Simulation summary

A Ga atom (bonded to 4 O; 3.86 Å from the defect) at an O vacancy (charge +2; the missing O was bonded to 1 In and 2 Ga; nearest metals Ga at 2.1 Å, In at 2.1 Å, Ga at 2.2 Å, Ga at 2.6 Å and Ga at 3.4 Å) in amorphous In-Ga oxide (In:Ga = 1:2) was studied in HSE06 on r²SCAN geometries (remark: such values missed their lab check; a learned potential made the glass), where its ⁷¹Ga quadrupole coupling constant (C_Q) equals 22.6 MHz.
A Ga atom (with a share of the trapped electrons; neighbours O at 1.86, 1.92 and 1.96 Å; nearest metal Zn at 2.44 Å; 3.38 Å from the defect) at interstitial H (charge -1; as a hydroxyl; nearest metals Zn at 2.2 Å, Zn at 2.3 Å, Ga at 2.4 Å, Ga at 2.5 Å and Zn at 2.6 Å) in amorphous ternary oxide containing gallium and zinc in a mole ratio of 1 to 1 was studied in HSE06 on r²SCAN geometries (remark: such values missed their lab check; a learned potential made the glass; metals trap two of the electrons; includes a lasting rearrangement of the glass), where its ⁷¹Ga quadrupole coupling constant (C_Q) equals -27.8 MHz and its quadrupolar asymmetry parameter η_Q equals 0.20.
Within LAK on r²SCAN geometries, a Ga atom (bonded to 4 O at 1.80 to 1.89 Å) in amorphous ternary oxide containing indium and gallium in a mole ratio of 1 to 5 (defect-free, quenched sample 7) (remark: such values missed their lab check; a learned potential made the glass; the sign means little, as η is near 1) is found to have a ⁷¹Ga quadrupole coupling constant (C_Q) of 16.7 MHz.
Within LAK on r²SCAN geometries, a Ga atom (bonded to 6 O at 1.88 to 2.20 Å) in amorphous indium gallium zinc oxide with an atomic ratio of In:Ga:Zn = 1:4:1 (defect-free, quenched sample 7) (remark: such values missed their lab check; a learned potential made the glass; the sign means little, as η is near 1) is found to have a ⁷¹Ga quadrupole coupling constant (C_Q) of -19.2 MHz.
Within LAK on r²SCAN geometries, a Ga atom (bonded to 4 O; to 5 O without the defect; 3.02 Å from the defect) at interstitial H (charge +1; as a hydroxyl; nearest metals Ga at 2.4 Å, Ga at 2.6 Å, In at 2.7 Å, Ga at 2.8 Å and Ga at 3.0 Å) in amorphous indium gallium zinc oxide with an atomic ratio of In:Ga:Zn = 2:3:1 (remark: such values missed their lab check; a learned potential made the glass) is found to have a ⁷¹Ga quadrupole coupling constant (C_Q) of 10.5 MHz.
Within HSE06 on r²SCAN geometries, a Ga atom (bonded to 4 O; 3.40 Å from the defect) at interstitial H (charge -1; as H on metal; nearest metals Ga at 1.6 Å, Zn at 1.8 Å, Zn at 3.0 Å, Ga at 3.4 Å and Ga at 3.4 Å) in amorphous ternary oxide containing gallium and zinc in a mole ratio of 2 to 1 (remark: such values missed their lab check; a learned potential made the glass; usually not the lowest form at this charge; the sign means little, as η is near 1) is found to have a ⁷¹Ga quadrupole coupling constant (C_Q) of 20.3 MHz.
A Ga atom (bonded to 4 O; 3.97 Å from the defect) at interstitial H (charge -1; as H on metal; nearest metals Ga at 1.6 Å, Ga at 2.7 Å, Ga at 3.2 Å, Ga at 3.2 Å and Zn at 3.4 Å) in amorphous ternary oxide containing gallium and zinc in a mole ratio of 5 to 1 was studied in HSE06 on r²SCAN geometries (remark: such values missed their lab check; a learned potential made the glass; usually not the lowest form at this charge; includes a lasting rearrangement of the glass; the sign means little, as η is near 1), where its ⁷¹Ga quadrupole coupling constant (C_Q) equals 14.4 MHz.
A Ga atom (bonded to 5 O; 2.37 Å from the defect) at interstitial H (charge -1; as a hydroxyl; nearest metals Ga at 2.4 Å, Ga at 2.5 Å, Ga at 2.7 Å, Ga at 3.3 Å and Ga at 3.3 Å) in glassy Ga2O3 was studied in LAK on r²SCAN geometries (remark: such values missed their lab check; a learned potential made the glass; metals trap two of the electrons; includes a lasting rearrangement of the glass), where its ⁷¹Ga quadrupole coupling constant (C_Q) equals 28.9 MHz.